First-principles data

PET-OMat-S (machine-learned potential) predicts that trigonal CoFe2Mn [P3m1] has an elastic constant C44 of 114.5 GPa, a Voigt-Reuss-Hill Poisson ratio ν_VRH of 0.116, a polycrystalline P-wave velocity of 5.720 km/s, a polycrystalline shear wave velocity of 3.771 km/s and an elastic Debye temperature θD of 564.7 K.
DFT (PBE) gives the neutral Mo vacancy (8-fold site) in orthorhombic Mo2NbW [Cmm2] (cell size N_atoms = 36) a DOS within ~0.4 eV of EF of 0.643 states/eV per atom.